DFT results

Task: estimate the PBE0-D3(BJ)//ωB97X-D3(BJ) result for the gas-phase dissociative ionization e⁻ + Ta(NtBu)(NMe2)3 → Ta(NtBu)(NMe2)2⁺ + NMe2 + 2 e⁻ (remark: not checked against measurements).
Answer: minimum energy thermochemically required for the reaction at 0 K 9.70 eV

Task: estimate the CCSD(T)//ωB97X-D3(BJ) result for the gas-phase dissociative ionization e⁻ + GaMe(nBu) → GaMe + nBu⁺ (rearranged) + 2 e⁻ (remark: not checked against measurements).
Answer: minimum energy thermochemically required for the reaction at 0 K 8.36 eV